{"compound": "Ca3Mg3In2", "space_group": "P-62m, No. 189", "method": "r²SCAN", "bandwidth of hyperbolic dispersion [eV]": 0.00, "average imaginary part of the interband relative permittivity (800–2500 nm)": 39}
{"compound": "VNi2Pt", "space_group": "I4/mmm", "method": "r²SCAN", "bandwidth of hyperbolic dispersion [eV]": 0.00, "average imaginary part of the interband relative permittivity (800–2500 nm)": 49}
{"compound": "Ag4Zn2Al5", "space_group": "C2/m, No. 12", "method": "r²SCAN", "bandwidth of hyperbolic dispersion [eV]": 0.00, "average imaginary part of the interband relative permittivity (800–2500 nm)": 49}
{"compound": "Ba6ZnIn5", "space_group": "Cmmm, No. 65", "method": "r²SCAN", "bandwidth of hyperbolic dispersion [eV]": 0.00, "average imaginary part of the interband relative permittivity (800–2500 nm)": 25}
{"compound": "Ti5TaNb2", "space_group": "Cm, No. 8", "method": "r²SCAN", "bandwidth of hyperbolic dispersion [eV]": 0.00, "average imaginary part of the interband relative permittivity (800–2500 nm)": 52}
{"compound": "BaPd2InSi", "space_group": "P4/nmm, No. 129", "method": "r²SCAN", "bandwidth of hyperbolic dispersion [eV]": 0.00, "average imaginary part of the interband relative permittivity (800–2500 nm)": 36}
{"compound": "CaLaAu3", "space_group": "Cmcm, No. 63", "method": "r²SCAN", "bandwidth of hyperbolic dispersion [eV]": 0.00, "average imaginary part of the interband relative permittivity (800–2500 nm)": 38}
{"compound": "Li5Tl2", "space_group": "R-3m, No. 166", "method": "r²SCAN", "bandwidth of hyperbolic dispersion [eV]": 0.00, "average imaginary part of the interband relative permittivity (800–2500 nm)": 25}
{"compound": "Y3Pt4In4", "space_group": "Immm, No. 71", "method": "r²SCAN", "bandwidth of hyperbolic dispersion [eV]": 0.00, "average imaginary part of the interband relative permittivity (800–2500 nm)": 44}
{"compound": "Fe3Al (triiron aluminide)", "space_group": "P4/mmm, No. 123", "method": "r²SCAN", "bandwidth of hyperbolic dispersion [eV]": 0.00, "average imaginary part of the interband relative permittivity (800–2500 nm)": 39}
{"compound": "ThRuHg", "space_group": "Cmcm, No. 63", "method": "r²SCAN", "bandwidth of hyperbolic dispersion [eV]": 0.00, "average imaginary part of the interband relative permittivity (800–2500 nm)": 53}
{"compound": "CaMgNi3B", "space_group": "P6/mmm, No. 191", "method": "r²SCAN", "bandwidth of hyperbolic dispersion [eV]": 0.00, "average imaginary part of the interband relative permittivity (800–2500 nm)": 33}
{"compound": "MgGa2Al", "space_group": "P4/mmm, No. 123", "method": "r²SCAN", "bandwidth of hyperbolic dispersion [eV]": 0.00, "average imaginary part of the interband relative permittivity (800–2500 nm)": 42}
{"compound": "V5W2Mo5", "space_group": "C2/m", "method": "r²SCAN", "bandwidth of hyperbolic dispersion [eV]": 0.00, "average imaginary part of the interband relative permittivity (800–2500 nm)": 49}
{"compound": "La2RhPt4Ga3", "space_group": "P-4m2, No. 115", "method": "r²SCAN", "bandwidth of hyperbolic dispersion [eV]": 0.00, "average imaginary part of the interband relative permittivity (800–2500 nm)": 40}
{"compound": "Sc4AuS2", "space_group": "Cmcm, No. 63", "method": "r²SCAN", "bandwidth of hyperbolic dispersion [eV]": 0.00, "average imaginary part of the interband relative permittivity (800–2500 nm)": 28}
{"compound": "La2Ir3GaAl4", "space_group": "P-4m2", "method": "r²SCAN", "bandwidth of hyperbolic dispersion [eV]": 0.00, "average imaginary part of the interband relative permittivity (800–2500 nm)": 37}
{"compound": "AuIn5", "space_group": "C2/m, No. 12", "method": "r²SCAN", "bandwidth of hyperbolic dispersion [eV]": 0.00, "average imaginary part of the interband relative permittivity (800–2500 nm)": 71}
{"compound": "La2Pt2Cu", "space_group": "C2/m, No. 12", "method": "r²SCAN", "bandwidth of hyperbolic dispersion [eV]": 0.00, "average imaginary part of the interband relative permittivity (800–2500 nm)": 36}
{"compound": "PdCu4Al5", "space_group": "P4/mmm, No. 123", "method": "r²SCAN", "bandwidth of hyperbolic dispersion [eV]": 0.00, "average imaginary part of the interband relative permittivity (800–2500 nm)": 42}
{"compound": "Ac3Bi2Te", "space_group": "Immm", "method": "r²SCAN+rVV10", "bandwidth of hyperbolic dispersion [eV]": 0.00, "average imaginary part of the interband relative permittivity (800–2500 nm)": 0.28}
{"compound": "Pd4PtSn10", "space_group": "R-3m, No. 166", "method": "r²SCAN", "bandwidth of hyperbolic dispersion [eV]": 0.00, "average imaginary part of the interband relative permittivity (800–2500 nm)": 25}
{"compound": "CaCo2P2", "space_group": "P-3m1, No. 164", "method": "r²SCAN", "bandwidth of hyperbolic dispersion [eV]": 0.00, "average imaginary part of the interband relative permittivity (800–2500 nm)": 17}
{"compound": "ZnIn6Sb2", "space_group": "P-62m, No. 189", "method": "r²SCAN+rVV10", "bandwidth of hyperbolic dispersion [eV]": 0.00, "average imaginary part of the interband relative permittivity (800–2500 nm)": 78}